Calculated properties

According to rVV10, a sheet of ordered W0.5Mo0.5S1.5Se0.5 (P2/m) (2 layers) has a cleavage energy of 0.48 J/m^2.

According to LDA, a sheet of YBiO2I2 (P4mm) (2 layers) has a cleavage energy of 0.17 J/m^2.

According to r2SCAN+D3(BJ), a sheet of AcFBrI (R3m) (2 layers) has a cleavage energy of 0.19 J/m^2.

According to r2SCAN+D3(BJ), a sheet of bismuth sulfobromide (P21/m) (5 layers) has a cleavage energy of 0.24 J/m^2.

At the r2SCAN+D3(BJ)-ATM level, a sheet of SbAsTe3 (Pnma) (2 layers) shows a cleavage energy of 0.33 J/m^2.

According to rVV10, a sheet of tungsten ditelluride (P-6m2) (3 layers) has a cleavage energy of 0.48 J/m^2.

At the rVV10 level, a sheet of CoSeS (P3m1) (2 layers) shows a cleavage energy of 0.74 J/m^2.

At the r2SCAN+D3(BJ) level, a sheet of zirconium niobium selenide (Zr3NbSe8) (R-3m) (1 layer) shows a cleavage energy of 0.34 J/m^2.